- Si, S substitutional complexed with a C substitutional (S_Si–C_Si), charge +1, spin 1/2, about C3v symmetry, nucleus: Si with 4 Si at 2.34 to 2.41 Å, 3.75 Å from the atom with the most spin, mean of 6 alike: HSE06 hybrid DFT (remark: sensitive to the k-mesh; the isotropic part lacks core polarization) isotropic ²⁹Si hyperfine coupling a -10.4 MHz, axial ²⁹Si hyperfine coupling b (A∥ = a + 2b) -1.52 MHz
- 4H-CSi, Si on the C site (Si_C), 4H polytype, charge +1, spin 1/2, on the quasi-cubic site of C, about C1 symmetry, nucleus: Si with 3 C at 1.87 to 1.88 Å and 1 Si at 2.16 Å, 2.16 Å from the atom with the most spin: PBEsol on HSE06 geometries (remark: the isotropic part lacks core polarization) isotropic ²⁹Si hyperfine coupling a 7.17 MHz, axial ²⁹Si hyperfine coupling b (A∥ = a + 2b) 0.49 MHz
- zinc-blende Si₀.₅Ge₀.₅ (F4̄3m), H in an interstitial position complexed with a missing Si atom (Hᵢ–v_Si), an ordered alloy, charge 0, spin 1/2, about Cs symmetry, nucleus: Si with 4 Ge at 2.40 Å, 6.05 Å from the atom with the most spin: r²SCAN on HSE06 geometries (remark: the isotropic part lacks core polarization) isotropic ²⁹Si hyperfine coupling a -13.6 MHz, axial ²⁹Si hyperfine coupling b (A∥ = a + 2b) -2.14 MHz
- alpha-quartz O₂Si, O interstitial complexed with Sn replacing Si (Oᵢ–Sn_Si), charge +1, spin 1/2, about C1 symmetry, nucleus: Si with 4 O at 1.60 to 1.62 Å, 3.5 Å from the atom with the most spin: DD-PBE0 on HSE06 geometries (remark: the isotropic part lacks core polarization) isotropic ²⁹Si hyperfine coupling a 0.53 MHz, axial ²⁹Si hyperfine coupling b (A∥ = a + 2b) -0.30 MHz
- beta-N₄Si₃, Ti replacing Si (Ti_Si), charge -2, spin 1, about Cs symmetry, nucleus: Si with 4 N at 1.67 to 1.76 Å, 3.32 Å from the atom with the most spin, mean of 2 alike: PBEsol on HSE06 geometries (remark: the isotropic part lacks core polarization) isotropic ²⁹Si hyperfine coupling a -20.2 MHz, axial ²⁹Si hyperfine coupling b (A∥ = a + 2b) -0.44 MHz
- sinoite (N₂OSi₂), Al replacing Si (Al_Si), charge +1, spin 1, about C1 symmetry, nucleus: Si with 1 O at 1.61 Å and 3 N at 1.70 to 1.76 Å, 1.76 Å from the atom with the most spin: r²SCAN on HSE06 geometries (remark: the isotropic part lacks core polarization) isotropic ²⁹Si hyperfine coupling a 11.8 MHz, axial ²⁹Si hyperfine coupling b (A∥ = a + 2b) -0.25 MHz